polar orthorhombic ZrO₂ (space group Pca2_1) with 6.25% of the cations replaced by La and 3.12% by W, 0 GPa, one Zr₂₉La₂WO₆₄ quasirandom supercell, lowest of the unconstrained ferroelectric switching paths found, 32 formula units / DFT-LDA (remark: not checked against measurements) / polarisation switching barrier: 15.6 meV per formula unit
Ge(100)-(2×1), with one H on each dimer atom, etch step (*Ge)2GeI2 + I(g) → (*Ge)GeI3 + *Ge• (I• breaking the Ge-Ge back bond; once the site has reacted with 1 HI), 1.28 nm² cell / HSE06-D3(BJ)//r2SCAN+rVV10 (remark: not checked against measurements; without the halogen atom's spin-orbit coupling) / adsorption energy of the unreacted molecule (negative = exothermic): -0.76 eV / ΔE_rxn (separated reactants → product): -0.92 eV
diamond cubic elemental silicon (Fd-3m, #227), W at a substitutional site, charge -1, spin 1/2, about D2d symmetry, nucleus: Si with 4 Si at 2.35 to 2.36 Å, 5.95 Å from the atom with the most spin, mean of 4 alike / HSE06 hybrid DFT / Voronoi atomic spin population ρ: 0.004 electrons / PAW-sphere p spin population of the atom: 0.001 electrons
TaCl* → Ta* + Cl* on Al-terminated Al₃Ta(110) with 2.9 I/nm² precoverage, surface cell area 1.4 nm² / optB88-vdW//rev-vdW-DF2 (remark: the same calculation in rev-vdW-DF2 missed its lab check on clean surfaces' barriers) / transition-state energy relative to that on the clean surface, both referenced to the gas phase: -0.97 eV